| formula | symmetry | theory | result |
|---|---|---|---|
| Li3Pd3Al2 | R3m | DFT-r2SCAN | palladium 4d occupation number per atom 9.4; occupied Pd 4d band center relative to the Fermi level -3.40 eV; aluminum 3p occupation number per atom 2.4; occupied Al 3p band center relative to the Fermi level -2.80 eV |
| Ca₂ZnSn | P2₁/m | DFT-r2SCAN | total DOS at the Fermi energy calculated with SOC 0.06 per eV per atom |
| Rb2KHfOF5 | I4mm | r2SCAN shifted to the HSE06 gap | absorption threshold for vertical transitions at α = 1 μm⁻¹ 6.18 eV; theoretical offset of the absorption onset above the band gap 0.15 eV; absorption threshold for vertical transitions at α = 10 μm⁻¹ 8.08 eV; α_dir(589 nm) 0.00 per μm; ideal solar cell efficiency η (thickness L = 0.5 μm, direct absorption) 0.0 % |
| Ag3PdF7 | Cm | DFT-r2SCAN | Pugh's ratio B/G 4.13; longitudinal wave speed c_L 3.35 km s⁻¹; transverse sound velocity 1.43 km s⁻¹; average speed of sound 1.62 km s⁻¹; Debye temperature T_D 200 K; minimum phonon thermal conductivity 0.59 W m-1 K-1 |
| CuVF₆ | I4/mmm | r2SCAN shifted to the HSE06 gap | absorption threshold for vertical transitions at α = 1 μm⁻¹ 3.64 eV; theoretical offset of the absorption onset above the band gap 0.18 eV; absorption threshold for vertical transitions at α = 10 μm⁻¹ 5.84 eV; α_dir(589 nm) 0.00 per μm; ideal solar cell efficiency η (thickness L = 0.5 μm, direct absorption) 0.7 % |
| Cu2InGaS4 | I-4 | r2SCAN + SOC | valence-band Δ_SO 0.052 eV; valence-band spin splitting 0.00 meV; spin-splitting coefficient α_VB 0.06 eV Å; SOC-induced conduction-band spin splitting 0.00 meV |
| NiBi | Cmcm | DFT-r2SCAN | unscreened Drude plasma frequency ħω_p 5.73 eV; unscreened plasma energy (minimum over polarisation directions) 5.25 eV; energy of the lowest plasmon mode 15.87 eV; plasmonic FOM (−Re ε/Im ε) at 633 nm 0.52; solar energy absorption of an opaque layer 34 %; fraction of daylight transmitted by a 10-nm-thick film 23 % |
| CsAuF₄ | Immm | DFT-r2SCAN | theoretical SOC-corrected minimum direct gap 2.94 eV |